{"formula": "amorphous SiO2 surface bearing 4.1 OH groups per nm²", "case": "tetrakis(ethylmethylamido)hafnium adsorbed on a full inhibitor layer of butylphosphonic acid (bound by BuPO3H2 + OH* → PC4H10O3* + H2O; 3.4 per nm²), 1.45 nm² surface unit cell", "xc": "transition-state theory on ωB97M-V//r²SCAN+rVV10", "remark": "not checked against measurements; one patch of a glass that a learned potential made; the slab has a lower form; with estimated vibrations", "Arrhenius E_a for molecular desorption at 250 °C [eV]": 1.00, "log10[k_des,mol (s⁻¹)] at 150 °C": 8.5, "log10[k_des,mol (s⁻¹)] at 250 °C": 10.8, "log10[k_des,mol (s⁻¹)] at 350 °C": 12.3}
{"formula": "the reaction Rh(C2H4)2(Cp)* → Rh(C2H4)2* + (Cp)* on Rh(111) precovered with 12.7 H per nm²", "case": "1.57 nm² cell", "xc": "RPBE//rev-vdW-DF2", "remark": "any barrier to entering the layer is left out; DFT didn't follow the whole path; the saddle is mainly another motion than the bond's breaking", "saddle-point energy with respect to the gaseous reactant [eV]": 1.27}
{"formula": "amorphous InGaZnO_x (In/Ga/Zn molar ratio 1/1/2)", "case": "Ga atom (neighbours O at 1.87, 1.90, 1.93, 1.97 and 2.18 Å; nearest metal In at 2.94 Å; 2.25 Å from the defect) at interstitial H (charge +1; as a hydroxyl; nearest metals Ga at 2.3 Å, Zn at 2.4 Å, Zn at 2.5 Å, Zn at 2.6 Å and In at 3.1 Å)", "xc": "HSE06 ΔSCF on r²SCAN geometries", "remark": "not checked against measurements; a learned potential made the glass; without the cell's charged background, about 0.2 eV higher per unit of positive charge", "Ga 2p binding energy relative to the average for gallium in the defect-free film [eV]": 0.19}
{"formula": "an O vacancy with added 2 H near the interface of amorphous Al2O3 on amorphous InGaZn4O7", "case": "0.7 Å into the amorphous Al2O3 from interface 1", "xc": "r²SCAN", "remark": "one site in one model; one charge is only metastable; the passivant doesn't stay bonded at the defect; includes a wider rearrangement of the stack; the same calculation in HSE06 missed its lab check", "thermodynamic transition level ε(+4/+2) relative to the valence band maximum of amorphous InGaZn4O7 [eV]": 1.75}
{"formula": "amorphous HfO2 surface bearing 6.7 OH groups per nm²", "case": "dichlorobis(cyclopentadienyl)hafnium adsorbed on a full inhibitor layer of butanethiol (bound by BuSH + OH* → C4H9S* + H2O; 3.3 per nm²), less one molecule per cell,, 1.19 nm² surface unit cell", "xc": "r²SCAN+rVV10", "remark": "one patch of a glass that a learned potential made", "minimum interatomic distance between C of the adsorbed molecule and H of the inhibitor layer [Å]": 2.45, "h(Hf) of the precursor above the uppermost heavy atom of the unperturbed layer [Å]": 1.9, "Bader charge of the adsorbate [e]": 0.00}
{"formula": "amorphous Si3N4 surface with 4.3 NH2 nm⁻² and 4.3 NH nm⁻²", "case": "bis(ethylcyclopentadienyl)ruthenium adsorbed on a full inhibitor layer of pivalic acid (bound by tBuCOOH + NH2* → C5H9O2* + NH3; 3.4 per nm²), less one molecule per cell,, 1.16 nm² surface unit cell", "xc": "ωB97M-V//r²SCAN+rVV10", "remark": "not checked against measurements; one patch of a glass that a learned potential made; the slab has a lower form", "energy change on adsorption of the intact molecule (negative if bound) [eV]": -1.02}
{"formula": "loss of a neutral Bi atom from gaseous BiO⁺ to give O⁺", "xc": "ωB97M-V//ωB97X-D3(BJ)", "remark": "not checked against measurements", "0 K dissociation energy [eV]": 9.07}
{"formula": "epitaxial Al0.25Ga0.75N constrained to the in-plane lattice of its GaN(0001) substrate", "case": "N atom (bonded to 4 Ga at 1.91 to 1.97 Å; 2.4 Å from the defect's centre; 6.1 Å into the GaN from the interface at the N face (000-1) of GaN) at interstitial H (charge -1; 5.5 Å into the GaN from the interface at the Ga face (0001) of GaN) in a stack", "xc": "HSE06 ΔSCF", "remark": "atoms' shifts narrowly missed their lab check; one small model of the interface; the alloy is an ordered stand-in", "N 1s core-level shift relative to the mean binding energy inside defect-free GaN [eV]": -0.81}
{"formula": "ZnO", "case": "Ag–vacancy complex (Ag_Zn–Va_O), charge -1, atom: Zn with 3 O at 2.00 to 2.02 Å and 1 Ag at 2.55 Å, 1.8 Å from the defect", "xc": "r²SCAN ΔSCF", "remark": "such values missed their lab check, which had only other elements", "Zn 2p core-level shift relative to the perfect crystal [eV]": -0.19, "initial-state contribution to the Zn 2p core-level shift relative to the perfect crystal [eV]": 0.37, "final-state contribution to the Zn 2p core-level shift relative to the perfect crystal [eV]": -0.56}
{"formula": "orthorhombic Si2N2O", "sg": "Cmc21, #36", "case": "Zn atom occupying a Si lattice site (Zn_Si), charge 0, spin 1, about C1 symmetry, nucleus: Si with 1 O at 1.61 Å and 3 N at 1.71 to 1.74 Å, 1.74 Å from the atom with the most spin", "xc": "DD-PBE0 on HSE06 geometries", "remark": "the isotropic part lacks core polarization", "isotropic ²⁹Si hyperfine parameter A_iso [MHz]": 15.4, "silicon-29 dipolar hyperfine coupling constant (A∥ − A_iso)/2 [MHz]": 0.17}
{"formula": "uncovered Ru(0001) surface", "case": "reaction MoO2Cl* → MoO2* + Cl* (further dissociation; following MoO2Cl2 → MoO2Cl* + Cl*; the grafted Mo is bonded to three Ru of the surface), surface cell area 1.01 nm²", "xc": "rev-vdW-DF2//r²SCAN+rVV10", "remark": "not checked against measurements; a higher saddle may lie on the way", "activation energy [eV]": 0.53, "barrier for the reverse reaction [eV]": 0.21}
{"formula": "gas-phase ion-pair formation e⁻ + In(tBu)3 → In(tBu)2⁻ + tBu⁺ + e⁻", "xc": "PBE0-D3(BJ)//ωB97X-D3(BJ)", "remark": "not checked against measurements", "thermochemical onset at 0 K [eV]": 7.30}
{"formula": "tetragonal Au3Cd5", "sg": "I4/mcm, #140", "case": "crystal structure from r2SCAN", "xc": "r²SCAN", "average carrier speed at the Fermi level [×10⁵ m/s]": 12.7}
{"formula": "F occupying the oxygen site in underdense a-InGaZnO4 (ρ = 5.53 g cm⁻³)", "case": "charge state +1, fluoride ion, bond lengths F–Ga 1.92 Å and F–Zn 2.09 Å", "xc": "r²SCAN", "remark": "a learned potential made the glass", "highest harmonic frequency from a partial Hessian of the defect atoms only [cm-1]": 378, "Bader partial charge on that fluorine [e]": -0.78}
{"formula": "bare Mo(110)", "case": "C atom (in C2H5; bonded to 2 H and C, and to 3 Mo of the surface; one of 2 alike) of the adsorbed product of the step ZnEt* → Zn* + Et* (earlier: ZnEt2 dissociates at its bond to Et), coverage 0.89 per nm²", "xc": "PBEsol ΔSCF on r²SCAN+rVV10 geometries", "remark": "not checked against measurements; the product may have lower forms", "C 1s BE shift referenced to C with 3 H and one C as bonded neighbours in diethyl zinc vapour, after addition of the adsorbate-free substrate's work function [eV]": -0.93}
{"formula": "loss of one H atom from adsorbed CH3N(CH)CH2 to the Al/Rh-terminated RhAl(110) surface, leaving CH3N(CH)CH* and H*", "xc": "optB88-vdW//rev-vdW-DF2", "remark": "not checked against measurements", "reaction energy with each species adsorbed separately [eV]": 0.32}
{"formula": "tetragonal Zr5Te4", "sg": "I4/m, #87", "case": "crystal structure from r2SCAN", "xc": "PBEsol + Boltzmann transport with a constant relaxation time", "remark": "the same calculation in r2SCAN missed its lab check on Hall coefficients for a constant mean free path; a component's sign depends on the scattering that is assumed", "normal Hall coefficient at 295 K (low field along a, negative for n-type conduction) [×10⁻¹⁰ m³/C]": 2.63, "ordinary Hall resistivity per unit field ρ_H/B at 295 K for weak B along c (negative for electron-like conduction) [×10⁻¹⁰ m³/C]": 8.93, "directional mean of the ordinary Hall coefficient for ω_cτ ≪ 1 at 295 K (R_H < 0 for electrons) [×10⁻¹⁰ m³/C]": 4.73}
{"formula": "reaction cyclo[CH2CH2CH2CH2CHCH]* → cyclo[CH2CH2CH2CHCHCH]* + H* on Al-terminated γ-TiAl(110)", "xc": "rev-vdW-DF2", "C-H separation at the saddle point for the dissociating bond [Å]": 1.65, "ν_imag of the transition state (magnitude, slab frozen) [cm-1]": 1050, "net atomic Bader charges summed over the adsorbate in the transition state [e]": -0.88, "ZPE correction to E_a,fwd [eV]": -0.21}
{"formula": "gas-phase dissociation Si(allyl)H3 → SiH3 + allyl", "xc": "PBE0-D3(BJ)//ωB97X-D3(BJ)", "remark": "not checked against measurements", "bond cleavage energy at 0 K [eV]": 2.88}
{"formula": "Zr", "sg": "P63/mmc", "case": "slip by 1/3[1-100] on (0001), under 2% compressive biaxial strain in the plane", "xc": "LDA on r²SCAN geometries", "remark": "not checked against measurements", "unstable stacking energy, atoms relaxed only perpendicular to the fault plane [mJ/m²]": 180, "γ-surface energy at the full slip vector, atoms relaxed only perpendicular to the slip plane [mJ/m²]": 171}
{"formula": "hexagonal VSi2", "sg": "P6222, #180", "case": "randomly located silicon vacancy defects (V_Si), defect-to-lattice-site ratio 3.2:100, corresponding to 5% of the silicon positions", "xc": "PBEsol", "typical V–V nearest-neighbor distance [Å]": 3.04, "typical d_NN(V→Si) [Å]": 2.46, "typical Si–Si nearest-neighbor distance [Å]": 2.46}
{"formula": "near-interface N vacancy in Si3N4/Si(111)", "case": "2.2 Å from interface 2 in a-Si3N4, coordinated by 3 Si", "xc": "HISS", "remark": "one site in one model; one charge is only metastable; the same calculation in HSE06 missed its lab check", "E_t − E_v (0/-1), Si [eV]": -0.30}
{"formula": "Si", "case": "Ga–Se complex (Ga_Si–Se_Si), charge +1, atom: Si with 3 Si at 2.35 to 2.36 Å and 1 Se at 2.46 Å, 2.5 Å from the defect", "xc": "HSE06 ΔSCF on r²SCAN geometries", "remark": "such values missed their lab check; one k-point can split like atoms by about 0.3 eV; the frozen core may make Si's shifts 10 to 20% too large", "Si 2p core-level shift relative to the perfect crystal [eV]": 1.23}
{"formula": "cubic AlSb", "sg": "F-43m, #216", "case": "γ-line for a rigid shift of 1/2[1-10] on the (111) plane, shuffle plane, 2% in-plane biaxial tension", "xc": "HSE06 on r²SCAN geometries", "remark": "not checked against measurements", "unstable SFE with both in-plane and out-of-plane relaxation [mJ/m²]": 986}
{"formula": "Sr-doped polar orthorhombic HfO2 (Pca2₁) with Sr on 3.12% of cation sites and charge-compensating vacancies on 1.56% of O sites", "case": "ε = +1% (biaxial), (001) film, Hf31SrO63 SQS supercell, uniform P reversal, spacer and polar layers trading places", "xc": "PBEsol", "remark": "not checked against measurements", "switching barrier E_b [meV per formula unit]": 29.7, "ΔE between final and initial polarization states, E_final − E_initial, with dopants kept on their original sites [meV per formula unit]": 17.0, "P_sp (half the switching charge along c) [μC/cm²]": 46.6}
{"formula": "reaction Ir(acac)3* → Ir(CH3C(O)CC(CH3)O)(acac)2* + H* on Ir(111) precovered with 1.2 acac per nm²", "case": "1.61 nm² cell, acac: acetylacetonate", "xc": "harmonic transition-state theory on rev-vdW-DF2", "remark": "this method missed its lab check on clean surfaces' barriers; any barrier to entering the layer is left out; may be too fast, as any rise to the separated fragments isn't counted", "log10 of the reactive sticking probability at 300 °C, assuming no blocking by the layer": 0.0}
{"formula": "zinc-blende AlAs", "sg": "F-43m", "case": "Si on Al's site next to interstitial H, in its lowest form at each charge", "xc": "r²SCAN", "remark": "the pair may not be bound; not checked against measurements", "relaxation volume of the defect with charge +2, electron chemical potential at the VBM [Å³]": 7.5, "Ω_rel for q = +2 with E_F at the conduction-band minimum [Å³]": 1.2, "minimum dE_f/dε over defect orientations for biaxial tensile strain in the (001) plane, q = +2, E_F at the VBM [meV/%]": -52, "max. slope of formation energy vs. (001) biaxial tensile strain across orientational variants of the defect, q = +2, E_F = VBM [meV/%]": -29, "lowest slope of formation energy vs. tensile strain among defect orientations, uniaxial stress along [110], charge +2, Fermi level at the valence band maximum [meV/%]": -42, "max ∂E_form/∂ε for [110] uniaxial stress, tension positive, maximum taken over orientations, charge state q = +2, ε_F = VBM [meV/%]": -7}
{"formula": "gaseous CH2F", "case": "name: fluoromethyl radical", "xc": "ωB97X-D3(BJ)", "carbon–hydrogen distance (centre to ligand) [Å]": 1.083, "r(C-F) [Å]": 1.339, "F–C–H angle [°]": 115, "H–C–H angle [°]": 125}
{"formula": "an adatom of Au on free-standing monolayer PdS2 (pentagonal)", "xc": "dielectric-dependent range-separated hybrid r²SCAN", "remark": "such values missed their lab check", "(0/+) level relative to the valence band maximum [eV]": 0.86, "donor ionization energy (0/+) [eV]": 1.89, "position of the +1/0 defect transition level relative to E_vac [eV]": -5.67, "acceptor ionization energy (−/0) [eV]": 1.61, "(−/0) level's depth below the conduction band minimum [eV]": 1.15, "position of the 0/-1 defect transition level relative to E_vac [eV]": -4.92}
{"formula": "InF3 (01-12)", "case": "reaction In* + 3 F* + 3 H(Me2amd)(g) → In vacancy + In(Me2amd)3(g) + 3 HF(g) (Me2amd = N,N'-dimethylacetamidinate) at a top In atom (originally bonded to 6 F), surface unit cell of 1.17 nm²", "xc": "HSE06-D3(BJ)//r²SCAN+rVV10", "remark": "r2SCAN+rVV10 missed its lab check on which materials etch", "overall reaction energy per removed atom [eV]": 4.15}
{"formula": "the fcc Cu(111) / bcc Mo(110) junction", "case": "the lowest in energy of 3 small samples, listed from the bottom up, matched at 10:8 surface cells, strained by up to 0.9%, each crystal's close-packed rows turned from the last one's by 6°, with about 25% of the atoms exchanged at random between the two interfacial planes", "xc": "LAK + Landauer transport", "remark": "the same calculation in r2SCAN missed its lab check on sharp joins of pure metals; the mixing is imposed, and needn't be stable", "area-specific resistance [fΩ m²]": 1.09, "average reflection probability R [%]": 54.9, "Landauer–Büttiker conductance per unit area [×10¹⁵ S/m²]": 0.5023}
{"formula": "amorphous InGaZnO_x (In/Ga/Zn molar ratio 10/1/1)", "case": "In atom (bonded to 6 O; 3.63 Å from the defect) at an O vacancy (charge 0; the missing O was bonded to 3 In; nearest metals In at 1.8 Å, In at 1.8 Å, In at 3.0 Å, In at 3.2 Å and In at 3.5 Å)", "xc": "r²SCAN", "remark": "such values missed their lab check, which had only other elements; a learned potential made the glass", "C_Q (e²qQ/h) of ¹¹⁵In [MHz]": 118, "EFG asymmetry parameter η": 0.83}